When FeRu2Si2 (C2/m) is calculated with DFT (PBE), the computed VBM–CBM gap is 0.00 eV.
When NaSrAgC4 (R3m) is calculated with DFT (r2SCAN), the ΔH_f is 0.27 eV/atom.